| Crystal | System | Theory | Remark | Result |
|---|---|---|---|---|
| near-interface Si dangling bond with three O neighbours in SiO2 on the polar 4H-SiC surfaces | 4.6 Å into the amorphous SiO2 from interface 1, the Si face, (0001), of 4H-SiC against SiO2, total charge 0, reaction: Si• + H2 → Si-H + H | RPBE | one path at one site in one model; the same calculation in HSE06 missed its lab check | activation energy of the forward reaction 0.57 eV; activation energy of the reverse reaction 0.05 eV; E_FS − E_IS 0.51 eV |
| SiO2 on Si(110) | Si dangling bond (backed by three Si, a centre of the Pb family) near the interface, 0.7 Å into the Si from interface 2, total charge 0, reaction: Si• + HF → Si-F + H | HSE06 | one path at one site in one model; the released atom ends up bonded, not free; an end point may not be fully relaxed; more than one step, with one saddle converged; the path dips below its start; not checked against measurements | activation energy of the forward reaction 0.78 eV |
| unbroken, regular Si-O bond in the vicinity of the a-SiO2-on-a-InGaZnO4 interface (model no. 2) | 0.8 Å into the amorphous SiO2 from interface 2, total charge 0, reaction: Si-O + H2 → Si-H + H-O | HISS | one path at one site in one model; an end point may not be fully relaxed; more than one step, with one saddle converged; the path dips below its start; not checked against measurements | activation energy of the forward reaction 1.86 eV |
| Si_2O≡Si• center near the interface in model 2 of HfO2/SiO2 on Si(001) | 0.5 Å into the Si from interface 1, the upper (001) face of Si against SiO2, total charge +1, reaction: Si-H + H in a bond of the channel → bare Si + H2 | r²SCAN | one path at one site in one model; the same calculation in HSE06 missed its lab check | activation energy of the forward reaction 1.15 eV; activation energy of the reverse reaction 0.74 eV; E_FS − E_IS 0.41 eV |